an isolated slab with 8 metal-atom layers built from bulk P21/c HfO₂ in the (1̄01) orientation (O → 2 F substitution, 1 per 35 Å² on each side) was studied in r2SCAN on r2SCAN+rVV10 geometries (remark: not checked against measurements), where its surface energy γ (mean of both faces, relative to the crystal and free HF and H2O at 0 K) equals 0.28 J/m², its relative energy (references: monoclinic P21/c bulk, free HF and free H₂O, 0 K) equals 75.8 meV per cation, its ΔE per O → 2 F exchange vs. the bare slab (HF in, H₂O out, negative if favorable) equals -2.892 eV and its abs. face-to-face vacuum-level offset equals 0.00 eV.
Within r2SCAN on r2SCAN+rVV10 geometries, an isolated slab with 6 metal-atom layers built from bulk P21/c Hf₀.₅Zr₀.₅O₂ in the (010) orientation (Hf planes alternating with Zr planes, H₂O coverage: 4 per 27 Å² cell on each face) (remark: the same calculation in r2SCAN+rVV10 missed its lab check) is found to have a surface energy γ (mean of both faces, relative to the crystal and free H2O at 0 K) of -0.99 J/m² and a ΔE_ads per H₂O vs. the bare slab (exothermic if negative) of -1.019 eV.
a t-ZrO₂ (110) slab in vacuum (P42/nmc, 6 cation layers) (indexed in a 3.6 × 3.6 × 5.2 Å basis, double-sided H₂O adsorption, 4 per side per 26 Å² cell) was studied in PBEsol on r2SCAN+rVV10 geometries (remark: the same calculation in r2SCAN+rVV10 missed its lab check), where its surface energy γ (mean of both faces, relative to the crystal and free H2O at 0 K) equals -1.16 J/m² and its ΔE_ads per H₂O vs. the bare slab (exothermic if negative) equals -1.230 eV.
anatase TiO₂ (110) (bulk I41/amd, free-standing slab, 10 cation layers) (clean slab) was studied in LDA on r2SCAN+rVV10 geometries (remark: not checked against measurements), where its surface energy γ (mean of both faces) equals 1.42 J/m² and its abs. face-to-face vacuum-level offset equals 0.00 eV.
a (354)-oriented Ir surface (Fm3̄m, No. 225) (unreconstructed (111) vicinal) was studied in r2SCAN+rVV10 on rescaled PBEsol geometries (remark: not checked against measurements), where its surface energy γ equals 3.25 J/m².
Within r2SCAN on r2SCAN+rVV10 geometries, a (100)-oriented freestanding β-Ga₂O₃ (C2/m) film 6 cation layers thick (indices based on a 12.2 × 3.0 × 5.8 Å unit cell, 2×1 supercell, coverage of 1 NH₃ per 35 Å² on each side) (remark: not checked against measurements) is found to have a surface energy γ (mean of both faces, relative to the crystal and free NH3 at 0 K) of 0.30 J/m², an energy relative to the bulk β (C2/m) phase and free NH3 at 0 K of 54.9 meV per cation and a ΔE_ads per NH₃ vs. the bare slab (exothermic if negative) of -0.827 eV.